Simulation summary

Within DFT (PBEsol), ScGa3C3 (11-20) (P-6m2) (3.4 Å thick layer) is found to have a surface energy of 0.63 J/m². Within r²SCAN+SOC, O_C (site 1 of 3) in HfTa4C5 (R-3m) (on 1 of 20 sublattice sites) is found to have a DOS within ~0.4 eV of E_F of 0.271 states/eV per atom.